r2SCAN meta-GGA gives an O atom (bonded to 2 In and 2 Zn; 2.73 Å from the defect) at interstitial H (charge -1; as H on metal; nearest metals Zn at 1.7 Å, Zn at 1.7 Å, Ga at 2.2 Å, In at 2.8 Å and In at 3.0 Å) in glassy InGaZnO₄ (remark: such values missed their lab check; a learned potential made the glass; usually not the lowest form at this charge; the sign means little, as η is near 1) a C_Q(¹⁷O) of 2.64 MHz and a ηQ of 0.95.